According to PBEsol+DMFT, LiLa2FeO6 (space group R-3) (remark: not the ground state) has a long-time d-shell moment in the paramagnet (maximum over sites) of 2.838 μB and a max. d-shell μ_inst of 3.106 μB. According to PBEsol+DMFT, Co3Ni2Cu2 (space group R3m) has a long-time d-shell moment in the paramagnet (maximum over sites) of 0.981 μB and a max. d-shell μ_inst of 1.653 μB. According to PBEsol+DMFT, the (001) surface of TlNiO3 (space group Pnma) (10.4 Å film) has a long-time d-shell moment in the paramagnet (maximum over sites) of 0.956 μB and a max. d-shell μ_inst of 1.421 μB. At the PBEsol+DMFT level, Cu2C3S3 (space group P-1) shows a long-time d-shell moment in the paramagnet (maximum over sites) of 0.033 μB and a max. d-shell μ_inst of 0.466 μB. At the PBEsol+DMFT level, C15 HfFe2 shows a long-time d-shell moment in the paramagnet (maximum over sites) of 0.958 μB and a max. d-shell μ_inst of 2.030 μB. At the PBEsol+DMFT level, a (100) slab of TiCrN (space group P4/nmm) (film 4.4 angstroms in thickness) shows a long-time d-shell moment in the paramagnet (maximum over sites) of 2.048 μB and a max. d-shell μ_inst of 2.813 μB. According to PBEsol+DMFT, Hf3TaMn4 (space group P4/mmm) has a long-time d-shell moment in the paramagnet (maximum over sites) of 0.548 μB, a max. d-shell μ_inst of 1.945 μB and a quasiparticle mass enhancement of 1.436. According to PBEsol+DMFT, a (10-10) slab of hexagonal Ni3Sn (film 4.5 angstroms in thickness) has a long-time d-shell moment in the paramagnet (maximum over sites) of 0.373 μB, a max. d-shell μ_inst of 1.025 μB and a quasiparticle mass enhancement of 2.042. At the PBEsol+DMFT level, a substitutional Co impurity at the Cu site in LuCuAs2 (space group P4/nmm) (1 out of 8) shows a long-time d-shell moment in the paramagnet (maximum over sites) of 1.658 μB and a max. d-shell μ_inst of 1.879 μB. According to PBEsol+DMFT, BaRhSbO6 (space group P312) has a long-time d-shell moment in the paramagnet (maximum over sites) of 1.342 μB and a max. d-shell μ_inst of 1.851 μB. According to PBEsol+DMFT, Co substituting for Ti (12-fold site) in Ti5Te4 (space group I4/m) (10% Co) (remark: doubtful: the cells may differ in a second way, such as a distortion that only some of them made, so their differences needn't come from the stated change) has a long-time d-shell moment in the paramagnet (maximum over sites) of 1.286 μB and a max. d-shell μ_inst of 1.714 μB. According to PBEsol+DMFT, a substitutional Ca impurity at the Ta site in TaCo2Al (space group Fm-3m) (1 out of 8) has a long-time d-shell moment in the paramagnet (maximum over sites) of 0.518 μB and a max. d-shell μ_inst of 1.464 μB. According to PBEsol+DMFT, a neutral Co interstitial in SrCo2GeP (space group I4mm) (25-atom cell) has a long-time d-shell moment in the paramagnet (maximum over sites) of 0.152 μB and a max. d-shell μ_inst of 1.396 μB. According to PBEsol+DMFT, a (001) slab of CuTa2O6 (space group P-1) (film 11.9 angstroms in thickness) (remark: not the ground state) has a long-time d-shell moment in the paramagnet (maximum over sites) of 0.866 μB and a max. d-shell μ_inst of 0.949 μB. According to PBEsol+DMFT, a substitutional Ga impurity at the Rh site in SrRhPF (space group P4/nmm) (1 out of 8) has a long-time d-shell moment in the paramagnet (maximum over sites) of 0.073 μB and a max. d-shell μ_inst of 1.161 μB. At the PBEsol+DMFT level, a substitutional In impurity at the vanadium site in V4PS8 (space group F-43m) (1 out of 8) shows a long-time d-shell moment in the paramagnet (maximum over sites) of 0.647 μB and a max. d-shell μ_inst of 1.901 μB.